Simulation summary

| Compound | Symmetry | Functional | Result |
|---|---|---|---|
| Mg₂MnWN₄ | P6₃/mmc | DFT (r2SCAN) | net magnetization 0.00 μB per atom |
| LaCu₂O₄ | C2/c | r²SCAN+U | shear modulus 52 GPa; Young's modulus 141 GPa |